Computed values

At the PBE level, B substituting for Ge (site 2 of 2) in SnGe2WO8 (space group Cmm2) (1 in 4) shows a density of states within about 0.4 eV of the Fermi level of 0.217 states/eV per atom.
At the LDA level, A15 Nb₃Sn (space group Pm3̄n) shows a density of states within about 0.4 eV of the Fermi level of 1.218 states/eV per atom.
According to r2SCAN, the Al_Si defect (site 8 of 8) in Hf₃TaTi₄Si₈ (space group Pm) (6.25% Al substitution) has a density of states within about 0.4 eV of the Fermi level of 0.372 states/eV per atom.
At the PBEsol level, TaMo₃N₄ (space group P6̄m2) shows a density of states within about 0.4 eV of the Fermi level of 0.347 states/eV per atom.
According to PBEsol, a neutral Al interstitial in Zr4Al2CN (space group P-3m1) (32-atom cell) has a density of states within about 0.4 eV of the Fermi level of 0.368 states/eV per atom.
According to PBE, a neutral Nb vacancy in VNbC2 (space group R-3m) (28-atom cell) has a density of states within about 0.4 eV of the Fermi level of 0.392 states/eV per atom.
At the PBE level, Sn2CGe (space group Cm) shows a density of states within about 0.4 eV of the Fermi level of 0.134 states/eV per atom.
At the TPSS level, Hf₅CN₄ (space group R3̄m) (remark: doubtful) shows a density of states within about 0.4 eV of the Fermi level of 0.258 states/eV per atom.
At the r2SCAN level, PtCu₃Al₆ (space group P3m1) shows a density of states within about 0.4 eV of the Fermi level of 0.237 states/eV per atom.
According to LDA, the neutral Ag_Al defect in AgAl (space group R3̄m) (32-atom host supercell) has a density of states within about 0.4 eV of the Fermi level of 0.314 states/eV per atom.
At the WC level, Nb₂ZrC₃ (space group P3̄m1) shows a density of states within about 0.4 eV of the Fermi level of 0.317 states/eV per atom.
At the PBE level, AlIn₂GaN₂As₂ (space group P2) (remark: doubtful) shows a density of states within about 0.4 eV of the Fermi level of 0.153 states/eV per atom.
At the LDA level, a neutral B interstitial in Al5BN4P2 (space group P3m1) (36-atom cell) shows a density of states within about 0.4 eV of the Fermi level of 0.103 states/eV per atom.
At the PBEsol level, Mn₄Co₂CuAuAl₈ (space group Fmmm) shows a density of states within about 0.4 eV of the Fermi level of 0.545 states/eV per atom, a spin polarisation near the Fermi level of -25.20 %, a largest spin moment on one atom of 2.179 μB and an energy of mixing from Mn2CoAuAl4 and Mn2CoCuAl4 in the Pmmm structure of -1.696 meV/atom.
According to PBE, the Cu_Ni defect (site 1 of 2) in PtNi₃Si₈ (space group P4/mmm) (substituted fraction x = 1/6) has a density of states within about 0.4 eV of the Fermi level of 0.326 states/eV per atom.
According to PBEsol, a neutral Nb-on-V antisite (site 2 of 2) in NbWV2O8 (space group Cmm2) (24-atom cell) has a density of states within about 0.4 eV of the Fermi level of 0.408 states/eV per atom, a spin polarisation near the Fermi level of 16.46 %, a net spin moment of the cell of 4.419 μB and a largest spin moment on one atom of 1.653 μB.
At the PW91 level, the neutral Vac_Sn defect (next to 1 Si and 3 Sn) in SiSn (space group R3m) (32-atom host supercell) shows a density of states within about 0.4 eV of the Fermi level of 0.253 states/eV per atom.
At the PBE level, the neutral Vac_C defect in Ge₂Si₅C (space group Pm) (32-atom host supercell) shows a density of states within about 0.4 eV of the Fermi level of 0.170 states/eV per atom.
At the PBE+D3(BJ) level, the P_S defect (site 2 of 2) in Pt₂S₂SeTe (space group P3m1) (substituted fraction x = 1/8) shows a density of states within about 0.4 eV of the Fermi level of 0.260 states/eV per atom.
According to r²SCAN+D4, the Mg_Na defect in NaAlSi (space group P4/nmm) (12.5% Mg substitution) has a density of states within about 0.4 eV of the Fermi level of 0.152 states/eV per atom.
At the PBEsol level, the neutral Zr_Ni defect in cubic Laves phase ZrNi₂ (24-atom host supercell) shows a density of states within about 0.4 eV of the Fermi level of 1.016 states/eV per atom.
According to r2SCAN, Sr₃TaNb₂O₉ (space group P3̄m1) has a density of states within about 0.4 eV of the Fermi level of 0.231 states/eV per atom and an energy of mixing from SrTaO3 and SrNbO3 in the Pm-3m structure of -8.689 meV/atom.
According to PBE+D3(BJ), a neutral Zr vacancy in ZrSnSe4 (space group C2/m) (36-atom cell) has a density of states within about 0.4 eV of the Fermi level of 0.451 states/eV per atom.
At the r2SCAN level, a neutral Pd vacancy in Pd (space group Fm-3m) (27-atom cell) (remark: doubtful) shows a density of states within about 0.4 eV of the Fermi level of 1.517 states/eV per atom.
According to PBE, TaPbSe2 (space group P-6m2) (remark: doubtful) has a density of states within about 0.4 eV of the Fermi level of 0.379 states/eV per atom.
According to PBEsol, Ti₂TaRu₃ (space group Cmmm) (remark: doubtful) has a density of states within about 0.4 eV of the Fermi level of 0.582 states/eV per atom.
According to r2SCAN, the neutral Vac_Cu defect in Li₄AgCuBi₂ (space group R3m) (32-atom host supercell) has a density of states within about 0.4 eV of the Fermi level of 0.093 states/eV per atom.
According to PBE, the Pd_Ru defect in RuNiSi₄ (space group P4/mmm) (substituted fraction x = 1/4) has a density of states within about 0.4 eV of the Fermi level of 0.283 states/eV per atom.
At the PBEsol level, ilmenite TiFeO₃ shows a density of states within about 0.4 eV of the Fermi level of 0.379 states/eV per atom, a spin polarisation near the Fermi level of -99.56 % and a largest spin moment on one atom of 3.321 μB. When it is measured, the ordered moment is 4 μB (for Fe, approximate, neutron diffraction).
According to r2SCAN, the neutral Va_V defect in 211 MAX phase V₂AlC (32-atom host supercell) has a density of states within about 0.4 eV of the Fermi level of 0.532 states/eV per atom.
According to PBEsol, the neutral Vac_Zr defect (next to 6 Ti and 6 Zr) in Zr₂Ti₃ (space group Cm) (30-atom host supercell) has a density of states within about 0.4 eV of the Fermi level of 1.350 states/eV per atom.
According to PBEsol, the Al_Sn defect (site 3 of 4) in GeSn₄ (space group C2/m) (substituted fraction x = 1/24) has a density of states within about 0.4 eV of the Fermi level of 0.142 states/eV per atom.